Calculated properties

LaPdGe2Si (space group I4mm), +2% biaxial strain in the (100) plane
functional: MACE-MPA-0 (machine-learned potential)
remark: without LO-TO splitting
top optical phonon: 291 cm-1

Sn<sub>3</sub>Si<sub>2</sub>C<sub>3</sub> (space group Fmm2, #42)
functional: DFT (r2SCAN)
density of states within about 0.2 eV of the Fermi level: 0.507 states/eV per atom

VPSe (space group Immm, #71)
functional: DFT-PBEsol
density: 6.008 g/cm³
mean distance to the nearest neighbour: 2.427 Å
lattice constant a: 3.260 Å
lattice constant b: 4.662 Å
lattice constant c: 11.70 Å
mean distance from the V site to its 9 nearest neighbours: 2.540 Å

HfRuRh2B (space group P4/mmm)
functional: RPA@r²SCAN
energy of formation: -0.7 eV/atom

Zr<sub>4</sub>AgCu (space group P4/mmm, #123)
functional: DFT (r2SCAN)
lowest optical phonon at the zone centre (negative if imaginary): 76.36 cm⁻¹

Ba<sub>2</sub>YSbO<sub>6</sub> (space group R-3, #148)
functional: WC
computed band gap: 3.9 eV

TiTaCo2Si2 (space group Amm2), -3.6% biaxial strain in the (010) plane, other dimensions held
functional: rev-vdW-DF2
density of states within about 0.2 eV of the Fermi level: 0.745 states/eV per atom
energy relative to the unstrained cell: 45.83 meV/atom
mean in-plane stress, positive in tension: -16.80 GPa

Ti<sub>6</sub>CN<sub>5</sub> (space group P-6m2, #187)
functional: PET-OMat-S (machine-learned potential)
lowest optical phonon at the zone centre (negative if imaginary): 77.47 cm⁻¹

NiP (space group Cmcm)
functional: DFT (LDA)
remark: doubtful: the average over energy may be far from the value at the Fermi level itself, and can even change the other way
density of states within about 0.2 eV of the Fermi level: 0.413 states/eV per atom

In5AlAs2Sb4 (space group P3m1)
functional: r²SCAN+SOC
remark: doubtful: the gap is so narrow that the bands may be crossed or inverted
computed smallest direct gap: 0.043 eV

Al<sub>3</sub>Ga<sub>2</sub>PAs<sub>4</sub> (space group Imm2, #44), at 2 GPa
functional: HSE12
volume: 22 Å³/atom

Mo<sub>2</sub>IrNi (space group I4/mmm, #139)
functional: DFT (r2SCAN)
density: 13.24 g/cm³
mean distance to the nearest neighbour: 2.653 Å
lattice constant a: 3.751 Å
lattice constant c: 7.893 Å
mean distance from the Ir site to its 12 nearest neighbours: 2.699 Å

Be<sub>3</sub>Hg<sub>2</sub>SSe<sub>4</sub> (space group R3m, #160)
functional: DFT (r2SCAN)
density: 6.141 g/cm³
mean distance to the nearest neighbour: 2.294 Å
lattice constant a: 3.835 Å
lattice constant c: 49.42 Å
mean distance from the Be site to its 4 nearest neighbours: 2.277 Å

MgTe (magnesium telluride) (space group F-43m, #216)
functional: hybrid DFT (HSE06)
computed band gap: 3.3 eV
experiment: band gap 3.4 eV (zincblende, direct, low temperature)

SrPdSb (space group P-6m2, #187), uniaxial strain ε = +1% along [1-100]
functional: DFT (r2SCAN)
density of states within about 0.2 eV of the Fermi level: 0.507 states/eV per atom
mean Fermi velocity: 6.063 10⁵ m/s
energy relative to the unstrained cell: 0.658 meV/atom
uniaxial stress, positive in tension: 0.832 GPa

VMo<sub>2</sub>N<sub>3</sub> (space group R32, #155)
functional: PET-OMAD-S (machine-learned potential)
shear modulus (Hill average): 157.4 GPa
Young's modulus (Hill average): 407.3 GPa
highest zone-centre vibration of the computed cell: 568.2 cm⁻¹
energy of mixing from MoN and VN in the P-6m2 structure: -35.20 meV/atom
Poisson's ratio (Hill average): 0.294
longitudinal speed of sound in a polycrystal: 8.017 km/s

FeGaPb (space group F-43m, #216)
functional: PET-OMat-S (machine-learned potential)
remark: not the ground state
longitudinal speed of sound in a polycrystal: 2.717 km/s
transverse speed of sound in a polycrystal: 0.771 km/s
elastic Debye temperature: 95.41 K

RhAu<sub>2</sub>Zn<sub>4</sub> (space group I4/mmm, #139)
functional: AM05
density of states within about 0.2 eV of the Fermi level: 0.297 states/eV per atom

Ca<sub>2</sub>Os<sub>2</sub>Si<sub>2</sub>C (space group C2/m, #12)
functional: r²SCAN+SOC
energy of formation: -0.6 eV/atom

Ta<sub>2</sub>VC<sub>2</sub> (space group R-3m, #166)
functional: PET-OMat-S (machine-learned potential)
volume: 12 Å³/atom

Ca<sub>3</sub>Al<sub>2</sub>Se<sub>6</sub> (space group R3, #146)
functional: rSCAN
mean electron mass: 0.32 m_e

YCuSeTe (space group R-3m, #166)
functional: GAM
volume: 30 Å³/atom

ScMoCr4 (space group F-43m)
functional: PET-OMat-S (machine-learned potential)
volume: 14 Å³/atom

Re<sub>2</sub>CoSn<sub>3</sub> (space group Cmmm, #65), in the unit cell of Mn<sub>2</sub>CoSn<sub>3</sub>
functional: DFT-PBEsol
density of states within about 0.2 eV of the Fermi level: 0.856 states/eV per atom
spin polarisation near the Fermi level: -30.12 %
largest spin moment on one atom: 0.424 μB

PdFeOTe (space group P4/nmm), -1.5% uniaxial strain along [110], other dimensions held
functional: PBEsol+SOC
net moment: 0.8 μB/atom

Mg<sub>3</sub>Zn<sub>3</sub>SnO<sub>8</sub> (space group C2/m, #12)
functional: DFT-PBEsol
lowest optical phonon at the zone centre (negative if imaginary): 74.89 cm⁻¹
mean electronic relative permittivity: 4.113
long-wavelength refractive index (mean over directions): 2.028

Mg3Y4Al (space group P4/mmm)
functional: DFT (LDA)
energy of formation: -0.2 eV/atom

Mg2Zn3CdS2Se4 (space group P1)
functional: DFT-PBEsol
lowest optical phonon at the zone centre (negative if imaginary): 49.53 cm⁻¹

SrSnF<sub>6</sub> (space group P312, #149), [11-20]–[1-100] shear strain: +5.4%
functional: DFT-PBEsol
energy relative to the unstrained cell: 1.059 meV/atom
shear stress: 0.366 GPa

Pb<sub>2</sub>Zn<sub>2</sub>Se<sub>3</sub>Te (space group Cm, #8)
functional: r²SCAN+rVV10
energy of formation: -0.6 eV/atom

CdHgZn<sub>2</sub>Se<sub>4</sub> (space group P-42m, #111), [110]–[001] shear strain: +1.5%
functional: hybrid DFT (HSE06)
remark: without LO-TO splitting
top optical phonon: 196 cm-1

SOCl<sub>2</sub> (sulfurous dichloride) (space group P2<sub>1</sub>/m, #11), at 1 GPa
functional: HSE03
computed smallest direct gap: 4.478 eV